First-principles data

Mg2HgZnTe4 (R3m)
functional: r²SCAN
calculated energy gap: 0.97 eV

galena (PbS) (Fm-3m, #225), uniaxial strain ∥ [001]: +2.4%
functional: GW (G₀W₀@PBE)
calculated smallest direct gap: 0.669 eV
experiment: unstrained PbS (rocksalt, Fm-3m): smallest direct gap = 0.41 eV (300 K)

LaYS3 (P3m1, #156)
functional: GGA-PBE
lowest zone-center optical phonon frequency (negative if imaginary): 78.26 cm-1
average ε_∞: 6.938

ScInSnSiO7 (P1, #1)
functional: MACE-MPA-0 (machine-learned potential)
K_0: 105 GPa

Mg3CTe (Pm-3m, #221), +2.4% biaxial strain in (001), no Poisson relaxation
functional: GW (G₀W₀@PBE)
calculated energy gap: 1.10 eV

TiRuO4 (P2_1/c, #14)
functional: MACE-MPA-0 (machine-learned potential)
enthalpy of formation: -1.96 eV per atom

Fe5PtNi4 (P4/mmm, #123), under +5.4% shear between [100] and [001]
functional: PET-OMat-S (machine-learned potential)
ΔE vs. the undeformed cell: 14.97 meV/atom
shearing stress: 7.369 GPa

Ta2Nb4AsP5 (Cm, #8), uniaxial strain ∥ [010]: +1%
functional: r²SCAN
atomic volume: 16.2 Å³ per atom